DFT results

LDA run on ScAsS(100) slab (#129), 7.3 Å thin film (remark: doubtful: it includes the strain energy of another functional's geometry) finished: γ_surf = 1.0 J/m2
HISS run on CdSnS2 (P63mc), (11-20) surface, 4.0 Å film finished: ionization energy = 5.9 eV
SevenNet-0 (machine-learned potential) run on Sn3NiPd2La3 (#189) finished: heat of formation = -0.9 eV atom⁻¹
PET-MAD-S 1.6 (machine-learned potential) run on Sr2GeNAs (P21/m), (010) surface, 5.9 Å film finished: γ_surf = 0.6 J/m2
BEEF-vdW run on Co2NiAl3 (P3m1), neutral Co-on-Ni antisite, 54-atom cell finished: density of electronic states g(E) within roughly 0.4 eV on either side of the Fermi level = 0.703 states/eV per atom, spin polarization near the Fermi level = -40.77 %, total magnetic moment per cell = 22.92 μB, largest single-site spin moment (m_max) = 1.477 μB
MS0 run on Sc5InAl2 (I4/mcm) finished: density of electronic states g(E) within roughly 0.4 eV on either side of the Fermi level = 0.884 states/eV per atom
MACE-MPA-0 (machine-learned potential) run on Y4CuAg3Se8 (P3m1) finished: Θ_D (elastic) = 195.0 K
HISS run on InSbSe (Pm), sheet, 2 layers finished: theoretical band gap E_g = 1.7 eV